With B3LYP-D4/C-PCM with no outer waters, we obtain for [SbBr(OH)₂(H₂O)](aq) (seesaw-shaped, spin multiplicity 1) a bond distance between Sb and Br of 2.719 Å, a Sb–OH bond length of 2.020 Å and a Sb–OH2 bond length of 2.470 Å.